Computed values

Cs$_4$MgAs$_2$Cl$_{12}$ [R$\bar{3}$m, No. 166], biaxially strained by +0.5% in the (10$\bar{1}$0) plane / PBEsol (remark: doubtful) / harmonic average of the effective mass of holes over crystal directions: 1.892 mₑ
TaWSe$_2$Te$_2$ [P$\bar{6}$m2, No. 187] / PBE (remark: doubtful: it includes the strain energy of another functional's geometry) / E$_{form}$: -0.44 eV per atom
Ta3NbO10 [Pm] / PET-OMAD-S (machine-learned potential) / V/N: 13.8 Å³ per atom
ordered GeS$_{0.25}$Se$_{1.75}$ [C2, No. 5], biaxially strained by +1.5% in the (010) plane / PBE+D3(BJ) / computed direct gap E$_g$,dir: 1.886 eV